First-principles data

[r²SCAN shifted to the HSE06 gap] Na4NpO4 (sodium neptunium oxide) (No. 12): calculated absorption onset energy minus bandgap = 0.19 eV, energy at which direct absorption first reaches 10 per micrometre = 4.13 eV, direct contribution to the absorption coefficient at 589 nm = 0.85 per μm, ideal solar cell efficiency for a 0.5 μm thick absorber with direct absorption only = 17.1 %
[r²SCAN+rVV10] Ra4PBr4 (No. 12): average volume per atom = 43.3 Å3/atom